* reaction Si((CH2)3NH2)(OH)2-OSiH3 + H3PO4 in water that cleaves the Si-O bond (cluster model of low-k film or silane monolayer), 3 extra explicit H2O, [etchant] = 1 M, associative pathway: PBE0-D3(BJ)/SMD//B3LYP-D4 (remark: this method missed its lab check) Gibbs free energy of the reactant complex relative to the separated reactants at 25 °C -27.5 kJ mol⁻¹, G(adduct intermediate) − G(separated reactants) at 25 °C 12.4 kJ mol⁻¹, Gibbs energy of the Si–O cleavage/H-transfer transition state TS2 at 25 °C relative to the reactants at infinite separation 29.7 kJ mol⁻¹, free energy of the product complex with respect to the isolated reactants at 25 °C -30.2 kJ mol⁻¹
* the aqueous oxidation of the Si-Si bond of Si(OH)3-SiH2F (a cluster model of silicon) by HO2⁻, 3 further explicit waters, etchant at 1 mol/L, multistep oxidation: ωB97M-V/SMD//B3LYP-D4 (remark: this method missed its lab check) Gibbs free energy of the reactant complex relative to the separated reactants at 25 °C -16.3 kJ mol⁻¹, ΔG‡(TS1) vs. separated reactants (Si–O formation + H transfer, 25 °C) -7.8 kJ mol⁻¹, Gibbs energy of the uncleaved intermediate referenced to infinitely separated reactants at 25 °C -42.6 kJ mol⁻¹, ΔG(isolated reactants → TS2) at 25 °C (Si-O formation, Si-Si and O-O cleavage and 3 H transfers in TS2) -9.1 kJ mol⁻¹, free energy of the product complex with respect to the isolated reactants at 25 °C -613.7 kJ mol⁻¹
* Ga-O bond-breaking reaction in wet etching of Ga silicate by aqueous HF (cluster model Ga(OH)2(H2O)-OSi(OH)3), 1 M etchant, 3 more waters treated explicitly, bond from the metal to the incoming group forms first: LC-ωPBE-D3(BJ)/SMD//B3LYP-D4 (remark: this method missed its lab check; includes the metal's uptake of water; the metal may hold too few waters; forms with a further bridge, which can be much lower, were left out) Gibbs free energy of the reactant complex relative to the separated reactants at 25 °C -11.6 kJ mol⁻¹, G_rel of the 1st TS (forming Ga–F bond, 25 °C, zero at separated reactants) 15.5 kJ mol⁻¹, G(first intermediate) − G(separated reactants) at 25 °C (intermediate with the bond intact and a new non-water group on the metal) -27.6 kJ mol⁻¹, ΔG‡(TS2, H transfer) measured from the separated reactants at 25 °C 0.4 kJ mol⁻¹, Gibbs free energy change at 25 °C from the separated reactants to the second intermediate, with the bond intact and a new non-water ligand on the metal center -8.7 kJ mol⁻¹, ΔG(TS3, Ga–O cleavage) vs. separated reactants at 25 °C 6.2 kJ mol⁻¹
* the aqueous cleavage of the Si-C bond of Si(OH)2F-CH2SiH3 (a cluster model of SiC or SiCO) by F⁻ with NH4⁺, 3 further explicit waters, etchant at 1 mol/L, its parts already together, associative path: ωB97M-V/C-PCM//B3LYP-D4 (remark: this method missed its lab check) Gibbs free energy of the reactant complex relative to the separated reactants at 25 °C 5.0 kJ mol⁻¹, G_rel of the 1st TS (forming Si–F bond, 25 °C, zero at separated reactants) 32.7 kJ mol⁻¹, G(adduct intermediate) − G(separated reactants) at 25 °C 9.4 kJ mol⁻¹, Gibbs free energy change ΔG on going from the separated reactants to the second TS (Si–C scission and hydrogen transfer) at 25 °C 144.1 kJ mol⁻¹, free energy of the product complex with respect to the isolated reactants at 25 °C -81.5 kJ mol⁻¹
* the aqueous cleavage of the Si-O bond of SiF3-OPO(OH)2 (a cluster model of phosphosilicate glass) by H3PO4, 3 further explicit waters, etchant at 1 mol/L, associative path: ωB97M-V/SMD//B3LYP-D4 (remark: this method missed its lab check) Gibbs free energy of the reactant complex relative to the separated reactants at 25 °C -3.1 kJ mol⁻¹, G_rel of the 1st TS (forming Si–O bond, 25 °C, zero at separated reactants) 2.4 kJ mol⁻¹, G(adduct intermediate) − G(separated reactants) at 25 °C -26.1 kJ mol⁻¹, Gibbs free energy of TS2 (Si–O bond cleavage with 2 H transfers) relative to the separated reactants at 25 °C 4.2 kJ mol⁻¹, free energy of the product complex with respect to the isolated reactants at 25 °C -23.6 kJ mol⁻¹
* Si-Si bond oxidation in an aqueous medium with HO2⁻ as the oxidant (silicon represented by a SiH(SiH3)2-SiH3 cluster), stepwise oxidation mechanism, 2 additional explicit waters, etchant concentration 1 mol/L: ωB97M-V/SMD//B3LYP-D4 (remark: this method missed its lab check) Gibbs free energy of the reactant complex relative to the separated reactants at 25 °C 27.5 kJ mol⁻¹, G_rel of the 1st TS (forming Si–O bond, 25 °C, zero at separated reactants) 33.8 kJ mol⁻¹, Gibbs energy of the uncleaved intermediate referenced to infinitely separated reactants at 25 °C 22.0 kJ mol⁻¹, Gibbs free energy of TS2 (Si–O formation, Si–Si and O–O cleavage, H transfer) relative to the separated reactants at 25 °C 55.3 kJ mol⁻¹, free energy of the product complex with respect to the isolated reactants at 25 °C -480.3 kJ mol⁻¹
* Si-Si bond cleavage by aqueous HF in the Si(OH)3-Si(SiH3)2GeH3 cluster model of SiGe, 3 extra explicit H2O, [etchant] = 1 M, associative pathway: ωB97M-V/SMD//B3LYP-D4 (remark: this method missed its lab check) Gibbs free energy of the reactant complex relative to the separated reactants at 25 °C 19.5 kJ mol⁻¹, G_rel of the 1st TS (forming Si–F bond, 25 °C, zero at separated reactants) 47.5 kJ mol⁻¹, Gibbs free energy of the first intermediate (adduct) relative to the separated reactants at 25 °C 37.0 kJ mol⁻¹, G(TS2) − G(separated reactants) for the Si–Si bond-breaking step at 25 °C 49.8 kJ mol⁻¹, Gibbs free energy of the second intermediate (bond cleaved, new group on the central atom) relative to the separated reactants at 25 °C 31.3 kJ mol⁻¹, free energy of the product complex with respect to the isolated reactants at 25 °C -102.1 kJ mol⁻¹
* aqueous reaction SiF3-NHSiF3 + HF2⁻ (Si–N scission, SiN_x cluster model), 3 extra explicit H2O, [etchant] = 1 M, associative pathway: ωB97M-V/C-PCM//B3LYP-D4 (remark: this method missed its lab check) Gibbs free energy of the reactant complex relative to the separated reactants at 25 °C 20.6 kJ mol⁻¹, G_rel of the 1st TS (forming Si–O bond, 25 °C, zero at separated reactants) 22.8 kJ mol⁻¹, Gibbs free energy of the first intermediate (adduct) relative to the separated reactants at 25 °C -20.5 kJ mol⁻¹, ΔG(IM2) relative to isolated reactants (adduct, T = 25 °C) -26.8 kJ mol⁻¹, ΔG(separated reactants → TS3, 25 °C) for Si–F formation coupled with 2 H transfers 11.4 kJ mol⁻¹, Gibbs free energy change for forming the third intermediate (adduct) from the isolated reactants at 25 °C -22.8 kJ mol⁻¹
* hydrolytic cleavage of the gallium–oxygen bond of the Ga2O3 model compound Ga(OH)F(H2O)-OGa(OH)2(H2O) by H3O⁺ in aqueous acid, 1 M etchant, +3 explicit H2O, hydrolytic cleavage: LC-ωPBE-D3(BJ)/SMD//B3LYP-D4 (remark: this method missed its lab check; includes the metal's uptake of water; the metal may hold too few waters; forms with a further bridge, which can be much lower, were left out) Gibbs free energy of the reactant complex relative to the separated reactants at 25 °C -26.1 kJ mol⁻¹, Gibbs energy of the activated complex for gallium–oxygen bond rupture minus that of the isolated reactants at 25 °C 25.4 kJ mol⁻¹, free energy of the product complex with respect to the isolated reactants at 25 °C -16.5 kJ mol⁻¹
* oxidation of the Si-C bond of Si(OSiH3)2(OH)-CH3 (model cluster, low-k organosilicate) by aqueous PAA, stepwise oxidation mechanism, 3 additional explicit waters, etchant concentration 1 mol/L: r2SCAN-D4/SMD//B3LYP-D4 (remark: this method missed its lab check) Gibbs free energy of the reactant complex relative to the separated reactants at 25 °C 17.1 kJ mol⁻¹, Gibbs free energy of the first transition state (Si-O bond formation and 3 H transfers) relative to the separated reactants at 25 °C 88.1 kJ mol⁻¹, G(adduct intermediate) − G(separated reactants) at 25 °C 70.6 kJ mol⁻¹, Gibbs energy of the second transition state relative to the separated reactants (C-O forms, Si-C breaks, O-O breaks and 3 H transfers, 25 °C) 97.1 kJ/mol, free energy of the product complex with respect to the isolated reactants at 25 °C -309.6 kJ mol⁻¹
* aqueous cleavage of the Si-O bond of SiH(SiH3)2-OH (a cluster model of silicon) by OH⁻, 3 extra explicit H2O, [etchant] = 1 M, associative pathway: LC-ωPBE-D3(BJ)/SMD//B3LYP-D4 (remark: this method missed its lab check) Gibbs free energy of the reactant complex relative to the separated reactants at 25 °C -9.6 kJ mol⁻¹, G_rel of the 1st TS (forming Si–O bond, 25 °C, zero at separated reactants) 41.5 kJ mol⁻¹, G(adduct intermediate) − G(separated reactants) at 25 °C 19.9 kJ mol⁻¹, Gibbs energy of the Si–O cleavage/H-transfer transition state TS2 at 25 °C relative to the reactants at infinite separation 41.4 kJ mol⁻¹, free energy of the product complex with respect to the isolated reactants at 25 °C -9.9 kJ mol⁻¹
* aqueous cleavage of the In-N bond of In(NH2)2(NH3)-NHIn(NH2)2(NH3) (a cluster model of InN) by H2O2 (keeping its O-O bond), 1 M etchant, 3 more waters treated explicitly, bond from the metal to the incoming group forms first: r2SCAN-D4/SMD//B3LYP-D4 (remark: this method missed its lab check; includes the metal's uptake of water; the metal may hold too few waters; forms with a further bridge, which can be much lower, were left out) Gibbs free energy of the reactant complex relative to the separated reactants at 25 °C -219.9 kJ mol⁻¹, G_rel of the 1st TS (forming In–O bond, 25 °C, zero at separated reactants) -204.6 kJ mol⁻¹, ΔG(INT) relative to isolated reactants (bond unbroken, new metal-bound group other than H₂O, T = 25 °C) -237.5 kJ mol⁻¹, G(TS2) − G(separated reactants) for the In–N bond-breaking step at 25 °C -191.7 kJ mol⁻¹, free energy of the product complex with respect to the isolated reactants at 25 °C -214.9 kJ mol⁻¹
* the aqueous cleavage of the Sn-O bond of Sn(OH)3-OSn(OH)2CH3 (a cluster model of a tin-oxo resist) by OH⁻, 3 further explicit waters, etchant at 1 mol/L, hydrolysis: r2SCAN-D4/SMD//B3LYP-D4 (remark: this method missed its lab check; includes the metal's uptake of water; the metal may hold too few waters; forms with a further bridge, which can be much lower, were left out) Gibbs free energy of the reactant complex relative to the separated reactants at 25 °C -105.5 kJ mol⁻¹, Gibbs energy of the activated complex for tin–oxygen bond rupture minus that of the isolated reactants at 25 °C -70.5 kJ mol⁻¹, free energy of the product complex with respect to the isolated reactants at 25 °C -87.6 kJ mol⁻¹
* cleavage of the Si(OH)F-Si back bond (the Si-Si bond) by aqueous HF2⁻ and NH4⁺ on an edge of a ten-atom Si cluster capped with H, representing a Si(100) face, associative reaction path, 1 M etchant as a preformed complex, 3 added explicit waters: ωB97M-V/C-PCM//B3LYP-D4 (remark: this method missed its lab check) Gibbs free energy of the reactant complex relative to the separated reactants at 25 °C 18.3 kJ mol⁻¹, Gibbs free energy of the first transition state (Si-F bond formation and 2 H transfers) relative to the separated reactants at 25 °C 45.4 kJ mol⁻¹, Gibbs free energy of the first intermediate (adduct) relative to the separated reactants at 25 °C 16.1 kJ mol⁻¹, G(TS2) − G(separated reactants) for the Si–Si bond-breaking step at 25 °C 41.9 kJ mol⁻¹, Gibbs free energy of the second intermediate (bond cleaved, new group on the central atom) relative to the separated reactants at 25 °C 36.5 kJ mol⁻¹, free energy of the product complex with respect to the isolated reactants at 25 °C -108.0 kJ mol⁻¹
* Si-N bond scission by aqueous H3PO4 in Si(NH2)2F-NHSiH3 (a model cluster for Si3N4), 6 extra explicit H2O, [etchant] = 1 M, associative pathway: ωB97M-V/SMD//B3LYP-D4 (remark: this method missed its lab check) Gibbs free energy of the reactant complex relative to the separated reactants at 25 °C 13.1 kJ mol⁻¹, G_rel of the 1st TS (forming Si–O bond, 25 °C, zero at separated reactants) 13.7 kJ mol⁻¹, Gibbs free energy of the first intermediate (adduct) relative to the separated reactants at 25 °C -34.0 kJ mol⁻¹, ΔG‡(TS2, H transfer) measured from the separated reactants at 25 °C -23.5 kJ mol⁻¹, ΔG(IM2) relative to isolated reactants (adduct, T = 25 °C) -59.1 kJ mol⁻¹, Gibbs energy of the third activated complex (Si-O bond forming) minus the summed Gibbs energies of the individual reactants at 25 °C -27.4 kJ mol⁻¹